With PET-OMat-S (machine-learned potential), we obtain for a neutral Na vacancy (site 1 of 2) in Na2MnZrSe4 [P2/m] (32-atom cell, from the pure elements) (remark: not the ground state) a formation energy of 1.58 eV.

Calculations on a neutral Sr vacancy (site 2 of 2) in Sr4HfCoO8 [Cmmm] (28-atom cell, from the pure elements) with r2SCAN+rVV10 (remark: doubtful: it includes the strain energy of another functional's geometry) yield a formation energy of 8.75 eV.